| compound | space group | system | experiment | theory | remark | result |
|---|---|---|---|---|---|---|
| SrScAgSSe2 | #63 | - | - | HSE06 | - | length of lattice vector a 4.049 Å; lattice constant b 13.45 Å; unit-cell parameter c 10.15 Å; crystal density 5.170 g/cc; average nearest-neighbour interatomic distance 2.644 Å; closest atom–atom distance 2.496 Å |
| TiAu3Zn2 | P4/mmm | (110) surface, 8.6 Å film | - | r²SCAN | - | average nearest-neighbour interatomic distance 2.692 Å; height difference between the highest and lowest nuclei in the film 6.667 Å; closest atom–atom distance 2.645 Å |
| Ag6SnSb | #123 | Mg-on-Sn substitution, 1 in 4 | - | HSE06 | doubtful | energy of substitution -0.41 eV |
| WO3 | #129 | - | a = 5.25, c = 3.915 Å (α (tetragonal), phase stable 720 to 900 C); WO3 (P21/c): density = 7.27 g/cm³ | r²SCAN | - | length of lattice vector a 5.327 Å; unit-cell parameter c 3.949 Å; crystal density 6.871 g/cc; average nearest-neighbour interatomic distance 1.829 Å; average bond length from W to its 5 closest atoms 1.872 Å |